gaseous Pd(OAc)2⁻, doublet, anion of: bis(acetato)palladium / ωB97X-D3(BJ) / E$_{ZPE}$: 2.751 eV
gaseous RuCl(NH2)⁻, quartet, anion of: amidochlororuthenium / ωB97X-D3(BJ) / E$_{ZPE}$: 0.652 eV / lowest normal-mode frequency (harmonic): 84 cm-1 / highest ν$_{harm}$: 3630 cm-1
gaseous Te(NMe2)2⁻, doublet, anion of: bis(dimethylamido)tellurium / ωB97X-D3(BJ) / E$_{ZPE}$: 4.372 eV
gaseous InClBr2⁻, doublet, anion of: dibromochloroindium / ωB97X-D3(BJ) / E$_{ZPE}$: 0.058 eV
gaseous CoCp(N2)⁻, doublet, anion of: (cyclopentadienyl)(dinitrogen)cobalt / ωB97X-D3(BJ) / E$_{ZPE}$: 2.436 eV
gaseous NS⁻, triplet, anion of: nitrogen monosulfide / ωB97X-D3(BJ) / E$_{ZPE}$: 0.061 eV / harmonic vibrational wavenumber: 986 cm-1
gaseous BH(NMe3)⁺, doublet, cation of: hydrido(trimethylamine)boron / ωB97X-D3(BJ) / E$_{ZPE}$: 3.656 eV
gaseous AlH2(iBu)⁺, doublet, cation of: dihydrido(isobutyl)aluminium / ωB97X-D3(BJ) / E$_{ZPE}$: 3.647 eV
gaseous Ir(CO)3⁻, singlet, anion of: tricarbonyliridium / ωB97X-D3(BJ) / E$_{ZPE}$: 0.631 eV / lowest normal-mode frequency (harmonic): 30 cm-1 / highest ν$_{harm}$: 2056 cm-1
gaseous V(OMe)2, name: dimethoxovanadium / ωB97X-D3(BJ) / E$_{ZPE}$: 2.267 eV
gaseous Os(OH)2⁺, doublet, cation of: dihydroxoosmium / ωB97X-D3(BJ) (remark: a ground state's spin is unsure) / E$_{ZPE}$: 0.741 eV / lowest normal-mode frequency (harmonic): 69 cm-1 / highest ν$_{harm}$: 3766 cm-1
gaseous SeOF3⁺, singlet, cation of: trifluorooxoselenium / ωB97X-D3(BJ) / E$_{ZPE}$: 0.323 eV / lowest normal-mode frequency (harmonic): 262 cm-1 / highest ν$_{harm}$: 1148 cm-1